formula & system & theory & remark & result \\
\hline
surface reaction Al(Me-amd)I(ads) → AlI(ads) + Me-amd(ads) on CoAl(110) with mixed Al/Co termination & Me-amd: N,N'-dimethylacetamidinate & RPBE//rev-vdW-DF2 & this method puts whole depositions too far uphill; a bond is so stretched that an adsorbate may be little more than its pieces & reaction energy E$_{rxn}$, non-interacting separate adsorbates 0.95 eV \\
free pair of neutral hafnium and bismuth atoms & lowest-lying state found, measured from the free-atom dissociation limit & scalar-relativistic ωB97M-V & not checked against measurements & interaction energy ΔE$_{int}$ at 0.45 Å 7881.3 eV; interaction energy ΔE$_{int}$ at 0.5 Å 5494.9 eV; interaction energy ΔE$_{int}$ at 0.6 Å 2827.2 eV; interaction energy ΔE$_{int}$ at 0.7 Å 1572.2 eV; interaction energy ΔE$_{int}$ at 0.8 Å 915.5 eV; interaction energy ΔE$_{int}$ at 0.9 Å 554.0 eV \\
w-Al$_{0.67}$Sc$_{0.33}$N with 2.08% As on the anion sublattice & stress-free, Al$_{32}$Sc$_{16}$N$_{47}$As SQS supercell, one configuration & r²SCAN & - & static dielectric constant in the c-plane, strain-clamped 9.76; static dielectric tensor component ε$_{33}$ at fixed strain 13.45 \\
gaseous CoO(CO)3 & - & r²SCAN-D4//ωB97X-D3(BJ) & the doublet is spin-contaminated, so the true gap may be twice this & energy of the doublet relative to the quartet 18.3 kJ/mol \\
N at a subsurface interstitial site of the Al/Sc-terminated Al$_3$Sc(111) surface & N in its lowest-energy position at depths up to 2.15 Å, 1.1 atoms nm⁻² & rev-vdW-DF2 & - & N vib. freq. (fixed host, min. of 3 modes) 350 cm⁻¹; wavenumber ν̃ of the second highest of three localised nitrogen vibrations in a static lattice 384 cm⁻¹; N local vibrational mode (LVM) frequency, highest of three, host frozen 524 cm⁻¹ \\
CO adlayer on Al-terminated Al$_3$Ta(110) & periodic surface cell of 1.4 square nanometres & optB88-vdW//rev-vdW-DF2 & not checked against measurements & mean adsorption energy (per adsorbate, negative for favorable adsorption) at a surface density of 12.9 nm⁻² -0.67 eV \\
amorphous ternary oxide containing gallium and zinc in a mole ratio of 1 to 2 & nearest metal to an H on metal at an O vacancy holding one H (charge +1) & LAK ΔSCF on r²SCAN geometries & not checked against measurements; a learned potential made the glass; some sites include a lasting rearrangement of the glass & 1σ scatter in ΔE$_B$(Ga 2p) over 4 sites where the atom is Ga 0.15 eV \\
reaction Co(acac)3* → Co(CH3C(O)CHC(CH2)O)(acac)2* + H* on Co/Si-terminated CoSi(100) & acac: acetylacetonate & harmonic transition-state theory on RPBE//rev-vdW-DF2 & the reactant is unbound in this method, so this means little & log10 of the rate constant of the forward reaction in s⁻¹ at 200 °C 2.4; log10 of the rate constant of the forward reaction in s⁻¹ at 300 °C 4.1; log10 of the rate constant of the forward reaction in s⁻¹ at 400 °C 5.2 \\
reaction Ru(acac)2(CO)2* → Ru(acac)2(CO)* + CO* on Ru(0001) precovered with 5.7 NH per nm² & 1.59 nm² cell, acac: acetylacetonate & harmonic transition-state theory on optB88-vdW//rev-vdW-DF2 & the same calculation in rev-vdW-DF2 missed its lab check on clean surfaces' barriers; any barrier to entering the layer is left out; may be too fast, as any rise to the separated fragments isn't counted & log10 of the reactive sticking probability at 300 °C, assuming no blocking by the layer 0.0 \\
cerium-doped HfO$_2$, monoclinic P21/c polymorph, 3.12% cation-site doping & stress-free, Hf$_{31}$CeO$_{64}$ SQS supercell, one configuration & r²SCAN+rVV10 & - & one third of the trace of the static dielectric tensor at fixed strain 17.8; lowest principal static dielectric constant at constant strain 14.7; intermediate principal clamped static permittivity ε^S 18.4; ε$_{max}$^S (static, largest principal value) 20.2 \\
amorphous InGaZnO$_4$ with 6.9 OH groups/nm² & C atom (in C2H6Ga; bonded to 3 H and Ga; one of 2 alike) of reacted GaMe3 (split into C2H6Ga (on O) and CH3 (on Ga)), areal coverage of 0.86 per square nanometer & r²SCAN+rVV10 & one small patch, and a learned potential made the glass; the surface is metastable, as it has a lower form; other products may be lower & d(C–H) 1.09 Å; d(C–Ga) 1.96 Å; vertical distance above the highest heavy atom of the adsorbate-free surface 2.5 Å \\
the gas-phase dissociation HNSi → NH + Si & parent molecule: iminosilylene & B2GP-PLYP-D3(BJ)//ωB97X-D3(BJ) & not checked against measurements & bond dissociation energy D_0 6.47 eV \\